Calculated properties

Ni2As (Fm-3m), Ag substituting for Ni, 1 in 16 by r²SCAN+rVV10 → substitutional energy 1.44 eV
K2Na2HgAs2 (R-3m), (11-20) surface, 13.3 Å film by DFT (PBEsol) → E_surf 0.28 J/m²
ordered Ga0.25Al0.75P0.25Sb0.75(11-20) surface (R3m, No. 160), film 6.4 angstroms in thickness by HSE03+SOC (remark: doubtful: this k-mesh is coarse for a metal) → ionization potential 5.30 eV
ordered Hf0.5Ti0.5S2(001) surface (P2_1, No. 4), film 12.2 angstroms in thickness by hybrid DFT (HSE06) → ionization potential 5.91 eV
TaTi2SiC4 (P3m1), N substituting for C (next to 3 Si and 1 Ta), 1 in 16 by HSE12s → density of states within about 0.4 eV of the Fermi energy 0.146 states/eV per atom
ScPt7 (Fm-3m, No. 225), substitutional Pd on the Pt site (Pd_Pt) (next to 10 Pt and 2 Sc), site fraction 1/28 by DFT (r2SCAN) → cell parameter a 7.921 angstrom, ⟨d⟩ from the doped site to its 12 NNs 2.797 angstrom, relative variation of the volume per atom -0.089 %
SmC3O6H3 (R3m, No. 160), neutral O self-interstitial (O_i), 26-atom simulation cell, with respect to the elemental phases by DFT (PBEsol) → defect formation enthalpy ΔHf -2.26 eV
NiAs-type PdTe(10-10) surface, film 3.6 angstroms in thickness by DFT (LDA) → density of states within about 0.2 eV of the Fermi energy 0.600 states/eV per atom
ZrSnS4 (Pmn2_1, No. 31), substitutional In on the Sn site (In_Sn), site fraction 1/4 by hybrid DFT (HSE06) → calculated widest band gap in the vicinity of the Fermi level 0.568 eV, calculated energy separation between the highest filled and lowest empty states 0.000 eV
tetragonal BaO2 (I4/mmm), (100) surface, 15.1 Å film by hybrid DFT (HSE06) → E_surf 1.00 J/m²
ordered Hf0.5Ti0.5Ge0.25Si1.75 (C2, No. 5), neutral Si vacancy (V_Si) (next to 3 Hf, 5 Si and 2 Ti), 24-atom simulation cell, with respect to the elemental phases by vdW-DF3-opt1 (remark: doubtful: it includes the strain energy of another functional's geometry) → defect formation enthalpy ΔHf 2.50 eV
Ta2Se, nanosheet by DFT (r2SCAN) → density of states within about 0.4 eV of the Fermi energy 0.593 states/eV per atom
ordered Hf0.5Zr0.5S0.25Se1.75 (P3m1, No. 156) by HSE06+D3(BJ) → calculated widest band gap in the vicinity of the Fermi level 1.023 eV, calculated energy separation between the highest filled and lowest empty states 1.023 eV
CdSbO2F (P2_1/m, No. 11) by r²SCAN+D3(BJ) → calculated lowest direct bandgap 2.619 eV
Ba4SbSe2Br (I4/mmm, No. 139) by DFT (PBEsol) → calculated widest band gap in the vicinity of the Fermi level 0.397 eV, calculated energy separation between the highest filled and lowest empty states 0.397 eV
Ni2SiO4 (Fd-3m, No. 227), substitutional Pt on the Ni site (Pt_Ni), site fraction 1/8 by r²SCAN+rVV10 (remark: doubtful: it includes the strain energy of another functional's geometry) → substitutional energy 4.51 eV
xifengite (Fe5Si3), substitutional Pt on the Fe site (Pt_Fe) (15-fold site), site fraction 1/20 by r²SCAN+rVV10 → substitutional energy -0.86 eV
AgSAsO (P2_1, No. 4), neutral As on the S site (As_S) (site 1 of 2), periodic cell with 32 atoms by r²SCAN-L → calculated widest band gap in the vicinity of the Fermi level 1.379 eV, calculated energy separation between the highest filled and lowest empty states 0.000 eV
ScNiSn(10-10) surface (P-62m, No. 189), film 6.2 angstroms in thickness by PBEsol+DMFT → calculated band-gap energy 0.00 eV
ScZn3InO6 (R3m, No. 160), substitutional Au on the Zn site (Au_Zn) (site 3 of 3), site fraction 1/9 by PBE0 → calculated widest band gap in the vicinity of the Fermi level 2.453 eV, calculated energy separation between the highest filled and lowest empty states 2.453 eV, net spin magnetic moment per cell 1 μB, maximum site-projected spin moment 0.501 μB
Ta3V2C5(110) surface (I4/mmm, No. 139), film 8.7 angstroms in thickness by r²SCAN+SOC (remark: doubtful: it includes the strain energy of another functional's geometry) → E_surf 1.49 J/m²
Sc2Pt2Ga3Al (Cm), (010) surface, 4.2 Å film by DFT (r2SCAN) → E_surf 1.61 J/m²
Ge3P4 (P-43m, No. 215), substitutional B on the Ge site (B_Ge), site fraction 1/24 by DFT (r2SCAN) → cell parameter a 5.195 angstrom, ⟨d⟩ from the doped site to its 4 NNs 2.037 angstrom, relative variation of the volume per atom -1.868 %
SrGa2S4 (I422, No. 97) by hybrid DFT (HSE06) → compression modulus 35 GPa
ZrIrIn5 (P4/mmm, No. 123), neutral Zr vacancy (V_Zr), periodic cell with 28 atoms by hybrid DFT (HSE06) → density of states within about 0.4 eV of the Fermi energy 0.284 states/eV per atom
MgBe7C4 (P-43m) by DD-PBE0 → calculated band-gap energy 1.80 eV
RuRhCoAl (P3m1), (11-20) surface, 6.8 Å film by DFT (LDA) → density of states within about 0.2 eV of the Fermi energy 1.344 states/eV per atom, spin polarization ratio near the Fermi energy -22.01 %, maximum site-projected spin moment 1.779 μB
Ca2RuIrSn4 (Amm2), Ag substituting for Ir, 1 in 4 by HSE03 → density of states within about 0.4 eV of the Fermi energy 0.378 states/eV per atom
ordered Mg0.2Zn0.8S0.8Se0.2(100) surface (Imm2, No. 44), film 7.7 angstroms in thickness by hybrid DFT (HSE06) → mean NN distance 2.320 angstrom, film thickness measured between the outermost atomic centers 6.205 angstrom, shortest interatomic contact 2.279 angstrom
K2CdSbH (P21/m) by DFT (r2SCAN) → mean atomic volume 29.0 Å³ per atom
hexagonal diamond Si(10-11) surface (P6_3/mmc, No. 194), 10.3-Å-thick slab passivated with hydrogen by HSE12s → conduction band minimum below the vacuum level 3.56 eV
Au2Ag (Fddd, No. 70), substitutional Mg on the Ag site (Mg_Ag), site fraction 1/8 by hybrid DFT (HSE06) → density of states within about 0.4 eV of the Fermi energy 0.247 states/eV per atom